With DFT (PBEsol), we obtain for the Cd<sub>Ca</sub> defect in CaPtF<sub>6</sub> (R-3) (1 out of 4) a substitution energy of 5.5 eV.
With r²SCAN+SOC, we obtain for the v<sub>Ta</sub><sup>×</sup> defect (site 2 of 3) in Ta<sub>3</sub>Mo (Pmma) (32 atoms per supercell) a density of states within about 0.4 eV of the Fermi level of 0.913 states/eV per atom.
With DFT (r2SCAN), we obtain for BaPt<sub>4</sub>Si<sub>4</sub>(100) surface (I4/m) (8.4-Å-thick slab) a mean distance to the nearest neighbour of 2.460 Å, a distance between the film's outermost nuclei of 6.987 Å and a shortest distance between two atoms of 2.335 Å.
Calculations on a neutral N vacancy (next to 4 Al) in GaAl2N3 (I-4m2) (54-atom cell) with r²SCAN+D3(BJ) yield a net spin moment of the cell of 1 μB and a largest spin moment on one atom of 0.037 μB.
With DFT (r2SCAN), we obtain for ZrNbMn<sub>2</sub>(110) surface (Fm-3m) (6.5-Å-thick slab) a density of states within about 0.2 eV of the Fermi level of 0.862 states/eV per atom, a spin polarisation near the Fermi level of -35.54 % and a largest spin moment on one atom of 3.214 μB.
Calculations on LaCo<sub>2</sub>P<sub>2</sub>(100) surface (P4/nmm) (8.0-Å-thick slab) with DFT (r2SCAN) yield a computed band gap of 0.0 eV. Measurements on bulk LaCo2P2 (I4/mmm) find a band gap of 0 eV (a metal, no gap).
With DFT (PBEsol), we obtain for Pt<sub>10</sub>LiPdAg<sub>4</sub> (Cmmm) (remark: doubtful: it relaxed to a cell whose proportions differ from the given one's by over 8%) a density of states within about 0.4 eV of the Fermi level of 0.852 states/eV per atom and an energy of mixing from Pt5PdAg2 and Pt5LiAg2 in the I4/mmm structure of -4.958 meV/atom.
With v2-sregTM, we obtain for a thin (100)-oriented layer of Zr<sub>2</sub>Nb (t ≈ 8 Å, outermost Nb atoms replaced with Ta) a work function of 3.4 eV.
Calculations on Cl substituting for S (site 7 of 7) in W4S7Te (Pm) (1 in 28) with HSE06+D3(BJ) (remark: doubtful: it includes the strain energy of another functional's geometry) yield a substitution energy of 1.7 eV.
Calculations on ordered GaP<sub>0.6</sub>Sb<sub>0.4</sub>(100) surface (Imm2) (8.1-Å-thick slab) with DFT (r2SCAN) yield an electron affinity of 4.0 eV.
With hybrid DFT (HSE06), we obtain for N substituting for P (site 1 of 2) in GaAlPSb (Pm) (1 in 8) a computed widest gap near the Fermi level of 0.473 eV and a computed gap between filled and empty levels of 0.473 eV.
Calculations on SrNi2Zn3 (P6/mmm) with r²SCAN+rVV10 yield a density of states within about 0.4 eV of the Fermi level of 0.483 states/eV per atom.
With hybrid DFT (HSE06), we obtain for MgZn<sub>2</sub>S<sub>2</sub>Te (P3m1) a computed widest gap near the Fermi level of 1.529 eV and a computed gap between filled and empty levels of 1.529 eV.
With PBEsol+D3(BJ), we obtain for ordered AlAs<sub>0.2</sub>Sb<sub>0.8</sub> (Imm2) a computed band gap of 1.0 eV.
Calculations on the Mn<sub>Sn</sub> defect in LN-type ZnSnO<sub>3</sub> (1 out of 8) with mBEEF yield a net spin moment of the cell of 3 μB and a largest spin moment on one atom of 2.880 μB.
With PET-MAD-S 1.6 (machine-learned potential), we obtain for the Mg<sub>Cu</sub><sup>×</sup> defect in Mg<sub>4</sub>AuCu (I422) (48-atom supercell, elemental reference states) a formation energy of 0.5 eV.
With r²SCAN+rVV10, we obtain for Mg<sub>4</sub>AgCu(100) surface (I422) (13.0-Å-thick slab) a density of states within about 0.2 eV of the Fermi level of 0.426 states/eV per atom.
Calculations on V<sub>7</sub>Rh (I4/mmm) with DFT (PBEsol) yield a computed band gap of 0.0 eV.
With hybrid DFT (HSE06), we obtain for an ultrathin sheet of CBiO<sub>3</sub> an electron affinity of 2.6 eV.
With DFT (PBEsol), we obtain for the (111) surface of PtCu3 (Pm-3m) (8.5 Å film) a surface energy of 1.7 J/m2.
Calculations on NbW<sub>3</sub>S<sub>6</sub>Te<sub>2</sub> (P3m1) with HSE06+D3(BJ) yield a density of states within about 0.4 eV of the Fermi level of 0.211 states/eV per atom.
Calculations on a neutral Si-on-Au antisite in Ti4AuSiN2 (P-6m2) (32-atom cell, from the pure elements) with DFT (PBEsol) yield a formation energy of -0.2 eV.
With DFT (r2SCAN), we obtain for the Hg<sub>Tl</sub> defect in ScAgTl<sub>2</sub>F<sub>6</sub> (I4/m) (1 out of 6) a net spin moment of the cell of 1 μB and a largest spin moment on one atom of 0.448 μB.
With DFT (PBEsol), we obtain for a neutral Y vacancy in Y2PdGa7 (P-4m2) (30-atom cell, from the pure elements) a formation energy of 2.9 eV.
With optPBE-vdW, we obtain for Rb<sub>2</sub>MgCl<sub>2</sub>Br<sub>2</sub>(001) surface (I4/mmm) (8.4-Å-thick slab) a surface energy of 0.2 J/m2.
Calculations on SrRh<sub>2</sub>Sn<sub>2</sub>(101) surface (I4/mmm) (4.1-Å-thick slab) with PBEsol+DMFT yield a largest lasting moment of a d shell in the paramagnet of 0.079 μB, a largest instantaneous moment of a d shell of 1.114 μB and a mass enhancement of the quasiparticles of 1.101.
Calculations on MnNi<sub>3</sub>Se<sub>6</sub> (R-3) with DFT (PBEsol) yield a formation energy of -0.3 eV/atom.
With r²SCAN+SOC, we obtain for the Zn<sub>Cu</sub> defect in RbCuTe<sub>3</sub> (C2/c) (1 out of 6) (remark: doubtful: it includes the strain energy of another functional's geometry) a substitution energy of -0.5 eV.
With DFT-LDA, we obtain for the Ag<sub>Ir</sub> defect in D019 MoIr<sub>3</sub> (1 out of 18) (remark: doubtful: it includes the strain energy of another functional's geometry) a substitution energy of 2.1 eV.
With AM05, we obtain for the Al<sub>In</sub> defect in ZrIr<sub>2</sub>In (I4/mmm) (1 out of 8) a density of states within about 0.4 eV of the Fermi level of 0.260 states/eV per atom.
With hybrid DFT (HSE06), we obtain for a neutral Cu vacancy (next to 3 Al, 6 Cu and 3 Pt) in PtCu3Al (R3m) (35-atom cell) a density of states within about 0.4 eV of the Fermi level of 0.319 states/eV per atom.
Calculations on InAl3As2Sb2 (Cm) with N12 yield a formation energy of -0.1 eV/atom.